Computed values

1. a-In–Ga–Zn–O with cation ratio In:Ga:Zn = 2:1:3, O atom (of a hydroxyl; neighbours Zn at 1.97 Å (which has 4 O), In at 2.14 Å (6 O); H at 1.004 Å; 1.0 Å from the defect) at interstitial H (charge -1; as a hydroxyl; nearest metals Zn at 2.3 Å, In at 2.5 Å, Zn at 2.6 Å, In at 2.8 Å and In at 2.8 Å): r2SCAN meta-GGA (remark: not checked against measurements; a learned potential made the glass; it may ionize in a larger cell; metals trap two of the electrons, and in HSE06 such forms are almost never as stable as charge +1; without the cell's charged background, about 0.2 eV higher per unit of positive charge; with the core hole its sign may differ) initial-state O 1s binding-energy shift (relative to its element's mean in the defect-free film) 0.11 eV, initial-state O 1s binding-energy shift (relative to the same atom without the defect) 0.34 eV
2. reaction Rh(acac)(cod)* → Rh(CH3C(O)CHC(CH2)O)(cod)* + H* on Rh(100), acac: acetylacetonate, cod: 1,5-cyclooctadiene: harmonic transition-state theory on RPBE//rev-vdW-DF2 (remark: a bond is so stretched that an adsorbate may be little more than its pieces) log10 of the backward rate constant in s⁻¹ (300 °C, per site at unit coverages) 1.3
3. amorphous-phase Ga₂O₃, one Ne atom, at one cell's bottleneck, in a ring of 4 Ga and 4 O atoms, centred 1.59 Å from the nearest atom of the undisturbed glass, closest contact Ne to O 2.20 Å, at the transition state: r2SCAN+rVV10 (remark: a learned potential made the glass) harmonic wavenumber of the guest with the glass held still (highest mode) 450 cm-1, harmonic wavenumber of the guest with the glass held still (2nd highest mode) 310 cm-1
4. aqueous [Sn(C2H4NO2)2(OH)2], octahedral, singlet, ligand bound by 2 amine N and 2 carboxyl O; ligand, in any protonation state: glycinate: ωB97M-V/SMD//B3LYP-D4 with 12 explicit outer waters total intrinsic atomic orbital charge on the outer waters -0.11 e
5. orthorhombic-phase Hf₀.₅Zr₀.₅O₂ with TiN(111) top and bottom electrodes and 5.6 O atoms added per nm², N atom (bonded to 6 Ti at 2.05 to 2.11 Å; 3.0 Å from the defect's centre; 1.1 Å into the electrode from the electrode's outer plane that the polarization points towards) at F on N's site (1.0 Å into the electrode from the electrode's outer plane that the polarization points towards) in a stack: LAK ΔSCF on r2SCAN geometries (remark: atoms' shifts narrowly missed their lab check; one small model of the interface; the oxide has a head-to-head domain wall) core-level N 1s binding energy (from the Fermi level, calibrated to one measured line) 397.78 eV, core-level N 1s binding-energy shift (relative to the mean line inside the electrode without the defect) 0.89 eV
6. face-centered cubic gold, diffusion of gold-site molybdenum via gold vacancies, path: the lowest for long-range travel: RPBE (remark: the same calculation in PBEsol missed its lab check) migration volume (positive if pressure raises the barrier) 4.7 Å³, slope of the migration barrier with tensile biaxial strain in the (111) plane (minimum over orientations) -29 meV/%, slope of the migration barrier with tensile biaxial strain in the (111) plane (maximum over orientations) -12 meV/%, slope of the migration barrier with tensile strain under uniaxial stress along [100] (minimum over orientations) -59 meV/%, slope of the migration barrier with tensile strain under uniaxial stress along [100] (maximum over orientations) 25 meV/%
7. a-In–Ga–Zn–O with cation ratio In:Ga:Zn = 2:1:1, O atom (bonded to 3 In; 3.47 Å from the defect) at an O vacancy with one H 2.6 Å away (charge -1; as H on metal; the missing O was bonded to 2 In and 2 Zn; the metals nearest to the vacant site are Zn at 1.6 Å, In at 1.9 Å, In at 2.1 Å, Zn at 2.5 Å and Zn at 3.5 Å): r2SCAN meta-GGA (remark: not checked against measurements; a learned potential made the glass; metals trap two of the electrons, and in HSE06 such forms are almost never as stable as charge +1; without the cell's charged background, about 0.2 eV higher per unit of positive charge; with the core hole its sign may differ) initial-state O 1s binding-energy shift (relative to its element's mean in the defect-free film) -0.30 eV, initial-state O 1s binding-energy shift (relative to the same atom without the defect) 0.13 eV
8. a-In–Ga–Zn–O with cation ratio In:Ga:Zn = 3:2:1, O atom (bonded to 2 In, 1 Ga and 1 Zn; 3.36 Å from the defect) at interstitial H (charge +1; as a hydroxyl; nearest metals Ga at 2.4 Å, Zn at 2.4 Å, Zn at 2.6 Å, In at 2.6 Å and In at 2.7 Å): r2SCAN meta-GGA (remark: not checked against measurements; a learned potential made the glass; without the cell's charged background, about 0.2 eV higher per unit of positive charge; with the core hole its sign may differ) initial-state O 1s binding-energy shift (relative to its element's mean in the defect-free film) -0.08 eV, initial-state O 1s binding-energy shift (relative to the same atom without the defect) 0.22 eV
9. *Mo(NH₃)Cl₅ → *Mo(HCl)(NH₂)Cl₄ on β-Mo₂N(001) (Mo/N termination): optB88-vdW//rev-vdW-DF2 (remark: this method puts whole depositions too far uphill) reaction energy (each species adsorbed separately) 1.49 eV
10. O vacancy filled by one H in amorphous In-Ga-Sn oxide, In:Ga:Sn atomic ratio 1:1:1, total charge +1, r(H–Sn) = 1.84 Å, r(H–In) = 2.02 Å, r(H···O) = 2.53 Å to the nearest O: r2SCAN meta-GGA (remark: a learned potential made the glass; this method's wavenumbers just missed their lab check) highest harmonic wavenumber of H 1429 cm-1, Bader charge of H -0.45 e
11. aminated (001) surface of monoclinic HfO₂ with 3.8 bridging NH₂ and 3.8 bridging OH groups per nm², surface O atom (bonded to 2 Hf; accepting an H bond from N; 0.9 Å below the adsorbate-free surface's top heavy atom) beside reacted Sn(NMe2)4 (turned into C8H25N4Sn (with H from the slab, on Hf and N)), 0.95 nm⁻² coverage: r2SCAN+rVV10 (remark: the surface is metastable, as it has a lower form; other products may be lower) shortest bond length O-Hf 1.98 Å, longest bond length O-Hf 2.08 Å, hydrogen-bond length from H to its acceptor (accepted from N) 1.75 Å
12. amorphous InGaZnO₄ surface with 6.9 OH groups per nm², band of the Si-O stretch of OH bonded to Si (mixed with the Si-O stretch of O bonded to Ga and Si; one mode per cell) at the reacting site after the step O-Si(SiCl3)Cl2* + H2O → O-Si(SiCl3)Cl(OH)* + HCl (earlier: Si2Cl6 binds at O-H and loses Cl as HCl; SiCl3 = trichlorosilyl), 1.2 nm² per periodic cell: r2SCAN+rVV10 (remark: one small patch, and a learned potential made the glass; the product may have lower forms) mean length of the stretching bonds 1.604 Å, Cartesian force constant between the bond's two atoms (along the bond) 31.2 eV/Å², share of the named motion in the band 59 %
13. aqueous half-reaction [WOCl(OH)₂(H₂O)₂] + H⁺ + e⁻ ⇌ [WCl(OH)₃(H₂O)₂]: r2SCAN-D4/SMD//B3LYP-D4 with 12 explicit outer waters (remark: the method's mean absolute error on like measurements is 0.30 V) standard reduction potential vs SHE -0.81 V
14. 4H-SiC with a nitrided SiO₂ dielectric on its polar faces, Si atom (bonded to 1 H at 1.74 Å and 4 C at 1.90 to 1.98 Å; bonded to the added H; 3.2 Å into the 4H-SiC from the interface at the Si face (0001) of 4H-SiC) at interstitial H (charge -1; 2.5 Å into the 4H-SiC from the interface at the Si face (0001) of 4H-SiC) in a stack: PBEsol ΔSCF on HSE06 geometries (remark: atoms' shifts narrowly missed their lab check; one small model of the interface; the frozen core made Si's shifts 12% too large in test molecules) core-level Si 2p binding-energy shift (relative to the mean line inside the 4H-SiC without the defect) -0.44 eV, initial-state part of the Si 2p shift (relative to the mean line inside the 4H-SiC without the defect) -0.37 eV, final-state (screening) part of the Si 2p shift (relative to the mean line inside the 4H-SiC without the defect) -0.07 eV
15. elemental ruthenium (Ru) (P6₃/mmc), free-standing 1.17 nm thick (10-10) film, ordered fluorine adlayer of 8.7 atoms per nm² on top of a slab of 10 atomic layers, each face cut at a plane of ruthenium 0.78 Å above the next plane: RPBE on rescaled r2SCAN geometries (remark: not checked against measurements) adsorption energy per F atom (against ½ F2, negative if bound, without zero-point energy) -2.81 eV
16. non-crystalline In-Zn oxide of metal composition In:Zn = 2:1, O atom (bonded to 3 In and 1 Zn; 3.41 Å from the defect) at an O vacancy holding two H (charge +2; as one H on metal and a hydroxyl; the missing O was bonded to 4 In; nearest metals In at 1.9 Å, In at 2.0 Å, In at 2.4 Å, In at 2.6 Å and In at 3.3 Å): r2SCAN meta-GGA (remark: not checked against measurements; a learned potential made the glass; includes a lasting rearrangement of the glass; without the cell's charged background, about 0.2 eV higher per unit of positive charge; with the core hole its sign may differ) initial-state O 1s binding-energy shift (relative to its element's mean in the defect-free film) 0.61 eV, initial-state O 1s binding-energy shift (relative to the same atom without the defect) 0.09 eV
17. adsorbed CH on Al/Cu-terminated θ-CuAl₂(101), slab cell with a surface area of 1.41 nm²: r2SCAN+rVV10//rev-vdW-DF2 (remark: not checked against measurements; the surface itself rearranges; may be far too high, as forms that rebuild the surface were set aside) mean formation energy per adsorbate (8.5 per nm², against CH4(g) and H2(g)) 1.68 eV, mean formation energy per adsorbate (9.2 per nm², against CH4(g) and H2(g)) 1.68 eV
18. polar orthorhombic (Pca21) Hf0.5Zr0.5O2 with Ba on 6.25% of the cation sites and W on 6.25% of the cation sites, stress-free, one quasi-random Hf14Zr14Ba2W2O64 cell: r2SCAN meta-GGA (remark: not checked against measurements) lattice constant a 5.345 Å, lattice constant b 5.113 Å, lattice constant c 5.139 Å
19. reaction CCHCH₂CHC* + O* → CCHCHCHC* + OH* on the Pt(111) surface: optB88-vdW//rev-vdW-DF2 (remark: not checked against measurements) reaction energy (each species adsorbed separately) 0.04 eV
20. gas-phase reaction RhCl₃ + CH₃CH₂OH → Rh(CH₃CH₂O)Cl₂ + HCl: r2SCAN-D4//ωB97X-D3(BJ) (remark: the same calculation in ωB97M-V missed its lab check on transition metals' reaction enthalpies; a ground state's spin is unsure) reaction enthalpy at 298 K -5.7 kJ/mol
21. titanium (Ti) (P6₃/mmc), open step along [1-100] on the (0001) surface, vicinal (1 1 2̄ 11), 8.0 Å terraces, step height 1 ML, no reconstruction, avg. of 2 alternating steps: LDA on rescaled PBEsol geometries (remark: the same calculation in r2SCAN+rVV10 missed its lab check) step formation energy per period 517 meV, step formation energy per length 104.2 meV/Å
22. α-cristobalite SiO₂(101) with a single-silanol density of 4.9 nm⁻², band of the Si-O stretch of OH bonded to Si (mixed with the bend of OH bonded to Si; motion of the slab's own bonds; 8 modes per cell) at the reacting site before the step In-O-H* + HfCl4 → In-O-HfCl3* + HCl (earlier: InMe3 binds at O-H and loses Me as CH4, then H2O replaces the grafted group's Me with OH, releasing CH4 (twice)), 1.6 nm² per periodic cell: r2SCAN+rVV10 (remark: such values missed their lab check in r2SCAN+rVV10) harmonic wavenumber (intensity-weighted mean) 940 cm-1, harmonic wavenumber with D in place of H 891 cm-1
23. beta-Si₃N₄ (0001) (clean surface), surface Si atom (bonded to 3 N, and to Cl of the adsorbate; 0.4 Å below the adsorbate-free surface's top heavy atom) beside intact adsorbed SiHCl3, 0.67 nm⁻² coverage: r2SCAN+rVV10 (remark: the surface is metastable, as it has a lower form; at best metastable, as a reacted form is lower) shortest bond length Si-N 1.68 Å, longest bond length Si-N 1.73 Å, bond length Si-Cl (to the adsorbate) 2.21 Å
24. S_O near the interface of monolayer WS₂ capped with amorphous HfO₂, 3.0 Å into the amorphous HfO2 from interface 1, at a site bonded to 3 Hf, Fermi level at the VBM of monolayer WS2, against orthorhombic S8 and O2 molecules: r2SCAN+rVV10 (remark: one site in one model; includes a wider rearrangement of the stack; not checked against measurements) formation energy (charge +1) 4.59 eV